BaIn2 (space group Imma) | HSE06 | Debye temperature from elastic constants 210.1 K
NiAs-type IrSn | PBEsol | Debye temperature from elastic constants 262.9 K
CdCu2GeS3Se (space group Cm) | HSE06 | Debye temperature from elastic constants 293.2 K
MoTiV4 (space group Cmmm) | HSE06 | Debye temperature from elastic constants 411.1 K
Hg2S4Si (space group I-42m) | r2SCAN | Debye temperature from elastic constants 186.2 K
Al2FePt (space group P4/mmm) | HSE12s | Debye temperature from elastic constants 456.5 K
TaSi3C4 (space group Amm2) | r2SCAN | Debye temperature from elastic constants 688.2 K
ordered Mg0.25Hg0.25Zn0.5Se0.5S0.5 (space group Cm) | PBEsol | Debye temperature from elastic constants 235.6 K
ordered CaSn2Se1.5S1.5 (space group P2/m) | PBEsol | Debye temperature from elastic constants 288.2 K
TiCoNiCu (space group Pmmm) | HSEsol | Debye temperature from elastic constants 508.5 K
Cu2Mo (space group I4/mmm) | SG4 | Debye temperature from elastic constants 388.2 K
BaGe (space group P-1) | r2SCAN | Debye temperature from elastic constants 159.4 K
ordered Mg0.25Cd0.75S0.25Se0.75 (space group P3m1) | PBEsol | Debye temperature from elastic constants 197.6 K
AsCo2 (space group I4/mmm) | HSE06 | Debye temperature from elastic constants 498.0 K
MoSiZr (space group P-62m) | PET-OMat-S (machine-learned potential) | Debye temperature from elastic constants 452.0 K
6H-CSi (space group P63mc) | PBEsol | Debye temperature from elastic constants 1144 K [measured: Debye temperature 1200 K (6H, 300 K)]
CoMo (space group Pnma) | r2SCAN | Debye temperature from elastic constants 462.0 K
TaMoAuAl5 (space group Pmm2) | HSE06 | Debye temperature from elastic constants 453.1 K
Cd2Cu3Ni3 (space group Pmmm), at the lattice parameters of Pt3Ni3Cd2 | r2SCAN | Debye temperature from elastic constants 281.7 K
NiPt2Ta3 (space group P21/m) | r2SCAN | Debye temperature from elastic constants 255.3 K
AgHfTi (space group I4mm) | PBEsol | Debye temperature from elastic constants 288.6 K
ordered Ga0.5Al0.5As0.5Sb0.5 (space group Pmc21) | SG4 | Debye temperature from elastic constants 294.1 K
C3Ga5N (space group P63mc) | PBEsol | Debye temperature from elastic constants 585.3 K
BeCa3N2O (space group P4/mmm) | r2SCAN | Debye temperature from elastic constants 575.6 K
Ba5Hg (space group C2/m) | HSE06 | Debye temperature from elastic constants 109.6 K
Co7Fe (space group Cmmm) | PET-OMat-S (machine-learned potential) | Debye temperature from elastic constants 471.4 K
AsAu3H3La3P2 (space group R3) | r2SCAN | Debye temperature from elastic constants 295.0 K
HgSSe2Zn2 (space group Cmc21) | PBEsol | Debye temperature from elastic constants 229.0 K
half-Heusler PtSnU | PBEsol | Debye temperature from elastic constants 205.9 K [measured: Debye temperature 185 K (MgAgAs type)]
CrCu3 (space group Pm-3m), at the lattice parameters of CrIr3 | r2SCAN | Debye temperature from elastic constants 314.5 K
CsF3Ni (space group Pm-3m) | SevenNet-0 (machine-learned potential) | Debye temperature from elastic constants 329.4 K
La4SbSnTe2 (space group P2/m) | HSE06 | Debye temperature from elastic constants 225.6 K